| Formula | Space group | Theory | Shear modulus [GPa] | Young's modulus [GPa] | Poisson ratio (ν) | Density [g/cm^3] | Bulk modulus [GPa] | Universal anisotropy index (5G_V/GR + KV/KR − 6) |
|---|---|---|---|---|---|---|---|---|
| VAuS₂ | P6₃/mmc | DFT (r2SCAN) | 50.7 | 127 | 0.25 | 7.55 | 68.3 | 2.2 |
| Au₂PtSc₃ | P4/mmm | DFT (r2SCAN) | 41.2 | 111 | 0.35 | 10.7 | 127 | 0.45 |
| AgPS₂ | R3̄ | DFT (r2SCAN) | 13.2 | 35.0 | 0.33 | 3.95 | 28.4 | 2.0 |
| Al₄Pt₃NiCa₂ | P4̄m2 | DFT (r2SCAN) | 22.7 | 63.7 | 0.40 | 7.59 | 106 | 1.2 |
| Sr2IrSi3 | Fmmm | DFT (r2SCAN) | 44.2 | 109 | 0.24 | 5.38 | 66.2 | 0.55 |
| La2Rh4IrB4 | Fmmm | DFT (r2SCAN) | 94.5 | 244 | 0.29 | 9.78 | 196 | 0.13 |
| Cu₃Ca₂ | Cmce | DFT (r2SCAN) | 23.9 | 63.0 | 0.32 | 4.54 | 56.8 | 0.37 |
| MgGeSb₂ | I4̄2d | r2SCAN+rVV10 | 20.4 | 53.5 | 0.31 | 4.55 | 46.2 | 0.72 |
| Mo₄VTi | C2/m | DFT (r2SCAN) | 93.4 | 246 | 0.32 | 8.79 | 224 | 0.42 |
| Al₃GaAu₂Ca₂ | Cm | DFT (r2SCAN) | 47.0 | 117 | 0.24 | 6.53 | 72.9 | 0.55 |
| La2MgPtO6 | P21/c | DFT (r2SCAN) | 71.3 | 186 | 0.30 | 7.89 | 156 | 0.35 |
| ZnFeIrO6 | P-31c | r2SCAN+U | 57.0 | 150 | 0.32 | 7.11 | 131 | 0.52 |